Computed values

Task: estimate the GAM result for the neutral nitrogen interstitial (N_i) in GaBaSbF in P4/nmm (32 atoms per supercell, pure elements as reference) (remark: doubtful: it includes the strain energy of another functional's geometry).
Answer: formation energy 1.22 eV

Q: What does r2SCAN give for an Ag2GeSTe2(010) slab in Cmc21 (film 7.3 angstroms in thickness)?
A: The surface energy is 0.14 J/m².

Task: estimate the LDA result for a sulfur atom occupying a carbon lattice site (S_C) in AlTaTiC in P-6m2 (1 of 8 replaced) (remark: doubtful: it includes the strain energy of another functional's geometry).
Answer: substitution energy 0.80 eV

Task: estimate the LDA result for a CrNb3(110) slab in Fm-3m (film 9.0 angstroms in thickness).
Answer: density of states within about 0.2 eV of the Fermi level 1.163 states/eV per atom

Task: estimate the PBEsol result for InCu2S3 in Cm.
Answer: volume 19.3 Å³ per atom

Task: estimate the vdW-DF-cx result for a CoHfSi3(100) slab in Cmmm (film 3.8 angstroms in thickness).
Answer: work function 4.57 eV

Task: estimate the r2SCAN result for Ir3Ni in Pmmm.
Answer: lattice constant a 2.696 Å, lattice constant b 3.736 Å and lattice constant c 5.310 Å

Task: estimate the PET-OMat-S (machine-learned potential) result for TiTaNb2C3 in R3m.
Answer: lowest optical phonon at the zone centre (negative if imaginary) 78.14 cm⁻¹